Crystal	Symmetry	Functional	Result
tetragonal MgPd5P	P4/mmm, tetragonal	r2SCAN	electrons per atom (filled shells, Pd 4d) 9.3; band centre from the Fermi level (filled shells, Pd 4d) -2.82 eV; electrons per atom (filled shells, P 3p) 3.5; band centre from the Fermi level (filled shells, P 3p) -5.14 eV
monoclinic HfTi4Mn	C2/m, monoclinic	r2SCAN	electrons per atom (filled shells, Hf 5d) 3.2; band centre from the Fermi level (filled shells, Hf 5d) -1.74 eV; electrons per atom (filled shells, Ti 3d) 2.9; band centre from the Fermi level (filled shells, Ti 3d) -1.44 eV; electrons per atom (filled shells, Mn 3d) 6.1; band centre from the Fermi level (filled shells, Mn 3d) -1.38 eV
CeFeSiN	P4/nmm	r2SCAN	electrons per atom (filled shells, Si 3p) 2.6; band centre from the Fermi level (filled shells, Si 3p) -3.83 eV; electrons per atom (filled shells, N 2p) 4.0; band centre from the Fermi level (filled shells, N 2p) -4.20 eV
tetragonal InGa5Al	P4/mmm, tetragonal	r2SCAN	electrons per atom (filled shells, In 5s) 1.1; band centre from the Fermi level (filled shells, In 5s) -4.87 eV; electrons per atom (filled shells, In 5p) 1.7; band centre from the Fermi level (filled shells, In 5p) -3.78 eV; electrons per atom (filled shells, Ga 4s) 1.2; band centre from the Fermi level (filled shells, Ga 4s) -5.50 eV
tetragonal LaPt3Sb	I4mm, tetragonal	r2SCAN	electrons per atom (filled shells, Sb 5s) 1.5; band centre from the Fermi level (filled shells, Sb 5s) -10.66 eV; electrons per atom (filled shells, Sb 5p) 3.3; band centre from the Fermi level (filled shells, Sb 5p) -4.54 eV
monoclinic Na2LaNdSe4	P2/m, monoclinic	r²SCAN+rVV10	electrons per atom (filled shells, La 5d) 1.8; electrons per atom (filled shells, La 4f) 0.2; band centre from the valence band top (filled shells, La 4f) -0.80 eV; electrons per atom (filled shells, Nd 5d) 1.8; electrons per atom (filled shells, Se 4p) 4.9; band centre from the valence band top (filled shells, Se 4p) -1.33 eV
triclinic TlInGe2Br8	P-1, triclinic	r²SCAN+rVV10	electrons per atom (filled shells, Ge 4s) 1.9; band centre from the valence band top (filled shells, Ge 4s) -5.82 eV; electrons per atom (filled shells, Ge 4p) 1.7; electrons per atom (filled shells, Br 4p) 5.3; band centre from the valence band top (filled shells, Br 4p) -1.78 eV
triclinic C16H16N2O	P-1, triclinic	r²SCAN+rVV10	electrons per atom (filled shells, N 2p) 2.8; band centre from the valence band top (filled shells, N 2p) -6.13 eV
triclinic C12H44Cl12In2N6O4	P-1, triclinic	r²SCAN+rVV10	electrons per atom (filled shells, Cl 3p) 5.6; band centre from the valence band top (filled shells, Cl 3p) -0.80 eV
cubic La3SnC	Pm-3m, cubic	r2SCAN	electrons per atom (filled shells, La 5d) 2.0; electrons per atom (filled shells, La 4f) 0.2; band centre from the Fermi level (filled shells, La 4f) -1.46 eV; electrons per atom (filled shells, Sn 5s) 1.4; band centre from the Fermi level (filled shells, Sn 5s) -7.05 eV; electrons per atom (filled shells, Sn 5p) 3.1
tetragonal YZrAu4Zn2	P4/mmm, tetragonal	r2SCAN	electrons per atom (filled shells, Zn 3d) 10; band centre from the Fermi level (filled shells, Zn 3d) -7.48 eV
Ge(NH2)2F2	C2/m	r²SCAN+rVV10	electrons per atom (filled shells, H 1s) 0.4; band centre from the valence band top (filled shells, H 1s) -6.13 eV; electrons per atom (filled shells, F 2p) 5.6; band centre from the valence band top (filled shells, F 2p) -3.28 eV